DFT results

CuV2(PO4)3 (space group No. 167) by r²SCAN+U → K_0 137 GPa
MgMnTiS4 (space group No. 74) by DFT (r2SCAN) (remark: the magnetic order is undecided) → net magnetization 0.71 μB per atom
KCu2H3P2O8F2 (space group No. 12) by Meep, on r²SCAN+U with the gap of HSE06 → polarization extinction ratio (PER) of the wire grid at 193 nm 3.1 dB, transmission of the wire grid at 193 nm 73 %
Ca6Al2O (space group No. 12) by DFT (r2SCAN) (remark: without scattering by electrons or spins; metallic, and in good metals electrons carry most of the heat; the lattice part leaves out scattering by electrons, so may be too high) → κ_ph,a (300 K, r2SCAN BTE) 1.99 W/m-K, b-axis lattice thermal conductivity at 300 K from the Boltzmann transport equation with r2SCAN 1.57 W/m-K, κ_L,c(300 K) from DFT (r2SCAN) + phonon BTE 1.62 W/m-K, average lattice thermal conductivity κ_L at 300 K without isotope scattering (Boltzmann transport equation, r2SCAN) 1.79 W/m-K, largest principal value of the r2SCAN BTE lattice thermal conductivity tensor at 300 K 2.14 W/m-K
YAlTeO6 (space group No. 163), temperature: 300 by hybrid DFT (HSE06) → lattice thermal conductivity along the most conductive direction at 300 K from the Boltzmann transport equation with HSE06 12.70 W/m-K, κ_L,avg (300 K, isotopically pure, BTE, HSE06) 11.79 W/m-K, four-phonon scattering rate normalized to the total rate for heat-carrying phonons at 300 K (BTE at the HSE06 level) 2.4 %, phonon MFP at 50% of cumulative κ_L at 300 K from the HSE06 Boltzmann transport equation 45.8 nm, HSE06 lattice thermal conductivity in the a direction at 300 K from the phonon BTE 12.70 W/m-K, κ_lat along the b axis at 300 K from the phonon Boltzmann equation in HSE06 12.70 W/m-K
AgCuHgSnS4 (space group I-4) by DFT (r2SCAN) → phonon MFP at 50% of cumulative κ_L at 300 K from the Boltzmann transport equation with r2SCAN 28.0 nm, four-phonon (4ph) share of scattering among the phonons responsible for heat transport at 300 K from the Peierls–Boltzmann equation in r2SCAN 33.4 %
SrPdCu (space group No. 74) by DFT (r2SCAN) → ΔE_f -0.37 eV per atom
CCl2F2 (space group Fdd2) by HSE06+D3 → calculated smallest valence-to-conduction band separation at the same k-point 7.44 eV, D_calc 1.95 g/cm3, signed distance to the hull of all other phases (positive above) 36 meV/atom
Er5Ni2In (space group No. 140) by DFT (r2SCAN) → volume 23.6 Å^3/atom
Bi2Sb2Te3Se3 (space group R3m) by hybrid DFT (HSE06) → density of states effective mass for electrons m_de with the HSE06 hybrid functional 0.43 mₑ, HSE06 conduction-band complexity factor 3, HSE06 electron effective mass along the lightest direction 0.15 mₑ, HSE06 conduction-band effective mass in the heavy-mass direction 0.66 mₑ, minimum same-k energy spacing from the lowest conduction band to the next near the conduction band minimum in HSE06 0.10 eV, assured n-type complexity factor calculated with the HSE06 hybrid functional 3
Nb8Fe (space group No. 69), (1 0 1) slab, spin polarization neglected by DFT (r2SCAN) → surface formation energy 2.52 J/m2
Sc2PbS (space group No. 166) by Eliashberg theory (on r²SCAN's linear response, with PBEsol's spin-orbit correction) → ξ_0 (clean limit, r2SCAN + any SOC correction) 32 nm, r2SCAN λ⟨ω²⟩ with spin-orbit correction where applied 342 meV², logarithmic moment ω_log of the Eliashberg spectral function at the r2SCAN level, after any spin-orbit correction 11.6 meV